First-principles data

According to r²SCAN shifted to the HSE06 gap with spin–orbit coupling, AgCl6TeTl (#149) has a direct-transition absorption onset at α = 1 × 10⁴ cm⁻¹ of 2.88 eV, a theoretical absorption edge offset above E_g of 0.29 eV, a direct-transition absorption onset at α = 10 × 10⁴ cm⁻¹ of 3.19 eV, a direct-transition absorption coefficient α(589 nm) of 0.00 per μm and a maximum theoretical PV efficiency for a 0.5-micrometer-thick absorber (direct absorption only) of 5.2 %. According to r2SCAN, Ca2NPtRh (#123) has a bandwidth of hyperbolic dispersion of 0.00 eV and an avg. Im ε_inter for λ from 800 to 2500 nm of 29. At the r²SCAN+rVV10 level, Te4TiZr (#10) shows a L* value of 63, a redness (a*) of 8, a b* of -3 and a C* of 8. According to r2SCAN, Al3Rh4Zn (#47) has a ⟨q_Bader⟩(Rh) of -1.67 e, a ⟨q_Bader⟩(Zn) of 0.46 e and a ⟨q_Bader⟩(Al) of 2.08 e. At the r2SCAN level, bikitaite (Li2Al2Si4O11(OH)2·H2O) (#1) shows a n(Al 3p) per atom summed over filled states of 0.7, a DOS-weighted average of E − E_VBM over occupied Al 3p states of -4.28 eV, a n(H 1s) per atom summed over filled states of 0.3, a DOS-weighted average of E − E_VBM over occupied H 1s states of -6.82 eV, a n(Si 3p) per atom summed over filled states of 0.9 and a DOS-weighted average of E − E_VBM over occupied Si 3p states of -4.85 eV. At the r2SCAN level, Ga3Ir4Zr (#123) shows a free-carrier plasma frequency of 5.32 eV, a r.m.s. Fermi speed of 7.43 ×10⁵ m/s, a ρ_0 × λ of 13.5 ×10⁻¹⁶ Ω m², a lowest Drude plasma frequency of 4.20 eV, a maximum plasma energy ħω_p of 7.04 eV and a ρλ along the most favorable axis of 7.82 ×10⁻¹⁶ Ω m². According to r2SCAN, Pd2SnBi (Pmmn) has a resistivity–mean free path product along the worst axis of 14.1 ×10⁻¹⁶ Ω m². At the r²SCAN+rVV10 level, Cs2GeS4Zn (#70) shows a hole effective mass along a of 1.8 m0, an effective hole mass parallel to b of 4.3 m0 and a hole eff. mass (c direction) of 18 m0.